Calculated properties

At the r2SCAN with semicore states level, a Ga atom (bonded to 5 O at 1.88 to 1.98 Å) in amorphous In-Ga-O with In:Ga = 1:1 (non-defective cell, melt-quench realization 1) (remark: such values missed their lab check; a learned potential made the glass) shows a ⁷¹Ga quadrupolar coupling constant C_Q of 9.0 MHz.
At the DFT-r2SCAN level, a Ga atom (neighbours O at 1.81, 1.83 and 1.92 Å; H at 1.65 Å; nearest metal Zn at 3.06 Å; 1.65 Å from the defect) at an O vacancy holding two H (charge +2; as one H on metal and a hydroxyl; the missing O was bonded to 1 In, 1 Ga and 2 Zn; nearest metals Ga at 1.9 Å, Zn at 2.1 Å, Zn at 2.5 Å, In at 2.6 Å and Ga at 3.5 Å) in a-InGaZnO₄ cooled at a rate of 3 × 10¹² K/s (remark: such values missed their lab check; a learned potential made the glass; includes a lasting rearrangement of the glass) shows a ⁷¹Ga quadrupolar coupling constant C_Q of -14.1 MHz and a quadrupole asymmetry parameter η of 0.23.